compound  space group  functional  result
GdEuH₄  No. 123  r2SCAN meta-GGA  unscreened Drude plasma frequency ħω_p 3.02 eV; position of the lowest plasmon resonance 14.32 eV; solar absorptivity of the opaque material 66 %; visible light transmission (VLT) through a 10 nm film 73 %; width of the energy range where the principal components of Re ε differ in sign 0.00 eV; mean ε2 over 800–2500 nm (interband only, no Drude term) 9.4
Al₄GaPt₃Ca₂  No. 115  r2SCAN meta-GGA  unscreened Drude plasma frequency ħω_p 5.23 eV; smallest principal Drude plasma energy ħω_p 3.63 eV; position of the lowest plasmon resonance 14.37 eV; localized surface plasmon resonance quality factor −ε1/ε2 at 633 nm 0.73; solar absorptivity of the opaque material 30 %; visible light transmission (VLT) through a 10 nm film 28 %
Au₃La  No. 225  r2SCAN meta-GGA  unscreened Drude plasma frequency ħω_p 4.75 eV; position of the lowest plasmon resonance 11.45 eV; localized surface plasmon resonance quality factor −ε1/ε2 at 633 nm 1.1; solar absorptivity of the opaque material 35 %; visible light transmission (VLT) through a 10 nm film 35 %; mean ε2 over 800–2500 nm (interband only, no Drude term) 38
Ba2PtAuZn  P21/m  r2SCAN meta-GGA  unscreened Drude plasma frequency ħω_p 2.60 eV; smallest principal Drude plasma energy ħω_p 1.89 eV; position of the lowest plasmon resonance 7.01 eV; localized surface plasmon resonance quality factor −ε1/ε2 at 633 nm 0.20; solar absorptivity of the opaque material 48 %; visible light transmission (VLT) through a 10 nm film 40 %
ZrAu3Zn2  P-3m1  r2SCAN meta-GGA  unscreened Drude plasma frequency ħω_p 4.18 eV; smallest principal Drude plasma energy ħω_p 3.71 eV; position of the lowest plasmon resonance 12.21 eV; localized surface plasmon resonance quality factor −ε1/ε2 at 633 nm 0.29; solar absorptivity of the opaque material 35 %; visible light transmission (VLT) through a 10 nm film 25 %
PtNi₂Co  No. 123  r2SCAN meta-GGA  unscreened Drude plasma frequency ħω_p 6.57 eV; smallest principal Drude plasma energy ħω_p 6.51 eV; localized surface plasmon resonance quality factor −ε1/ε2 at 633 nm 0.34; solar absorptivity of the opaque material 31 %; visible light transmission (VLT) through a 10 nm film 15 %; width of the energy range where the principal components of Re ε differ in sign 0.00 eV
AlZnScLa  No. 216  r2SCAN meta-GGA  unscreened Drude plasma frequency ħω_p 3.30 eV; position of the lowest plasmon resonance 12.73 eV; localized surface plasmon resonance quality factor −ε1/ε2 at 633 nm 0.02; solar absorptivity of the opaque material 44 %; visible light transmission (VLT) through a 10 nm film 21 %; mean ε2 over 800–2500 nm (interband only, no Drude term) 27
Sn₂NiMg₂  No. 12  r2SCAN meta-GGA  unscreened Drude plasma frequency ħω_p 4.79 eV; smallest principal Drude plasma energy ħω_p 3.58 eV; position of the lowest plasmon resonance 13.69 eV; solar absorptivity of the opaque material 41 %; visible light transmission (VLT) through a 10 nm film 20 %; width of the energy range where the principal components of Re ε differ in sign 0.00 eV
Mo₅Sb₄  No. 87  r2SCAN meta-GGA  unscreened Drude plasma frequency ħω_p 2.73 eV; smallest principal Drude plasma energy ħω_p 2.22 eV; position of the lowest plasmon resonance 20.19 eV; solar absorptivity of the opaque material 48 %; visible light transmission (VLT) through a 10 nm film 22 %; width of the energy range where the principal components of Re ε differ in sign 0.00 eV
LaY2Al6  P6/mmm  r2SCAN meta-GGA  unscreened Drude plasma frequency ħω_p 4.28 eV; smallest principal Drude plasma energy ħω_p 3.60 eV; position of the lowest plasmon resonance 14.01 eV; solar absorptivity of the opaque material 44 %; visible light transmission (VLT) through a 10 nm film 19 %; width of the energy range where the principal components of Re ε differ in sign 0.00 eV
Fe₃ScSi₂  No. 191  r2SCAN meta-GGA  unscreened Drude plasma frequency ħω_p 1.64 eV; smallest principal Drude plasma energy ħω_p 1.47 eV; position of the lowest plasmon resonance 18.65 eV; localized surface plasmon resonance quality factor −ε1/ε2 at 633 nm 0.21; solar absorptivity of the opaque material 42 %; visible light transmission (VLT) through a 10 nm film 25 %
PdSrBaSi₃  No. 69  r2SCAN meta-GGA  unscreened Drude plasma frequency ħω_p 2.61 eV; smallest principal Drude plasma energy ħω_p 1.39 eV; position of the lowest plasmon resonance 12.01 eV; solar absorptivity of the opaque material 57 %; visible light transmission (VLT) through a 10 nm film 51 %; width of the energy range where the principal components of Re ε differ in sign 0.00 eV
AuAg₂Sr₅  No. 140  r2SCAN meta-GGA  unscreened Drude plasma frequency ħω_p 2.34 eV; smallest principal Drude plasma energy ħω_p 2.24 eV; position of the lowest plasmon resonance 3.94 eV; optical transparency window width ΔE above the plasmon 0.00 eV; localized surface plasmon resonance quality factor −ε1/ε2 at 633 nm 1.1; solar absorptivity of the opaque material 33 %
In₅CuLa  No. 123  r2SCAN meta-GGA  unscreened Drude plasma frequency ħω_p 5.47 eV; smallest principal Drude plasma energy ħω_p 5.01 eV; position of the lowest plasmon resonance 11.87 eV; localized surface plasmon resonance quality factor −ε1/ε2 at 633 nm 0.77; solar absorptivity of the opaque material 28 %; visible light transmission (VLT) through a 10 nm film 21 %
ZnZr₂Y  No. 71  r2SCAN meta-GGA  unscreened Drude plasma frequency ħω_p 3.59 eV; smallest principal Drude plasma energy ħω_p 2.81 eV; position of the lowest plasmon resonance 14.71 eV; localized surface plasmon resonance quality factor −ε1/ε2 at 633 nm 0.02; solar absorptivity of the opaque material 41 %; visible light transmission (VLT) through a 10 nm film 21 %
AgTi₃  No. 129  r2SCAN meta-GGA  unscreened Drude plasma frequency ħω_p 3.59 eV; smallest principal Drude plasma energy ħω_p 2.82 eV; position of the lowest plasmon resonance 11.35 eV; localized surface plasmon resonance quality factor −ε1/ε2 at 633 nm 0.30; solar absorptivity of the opaque material 38 %; visible light transmission (VLT) through a 10 nm film 23 %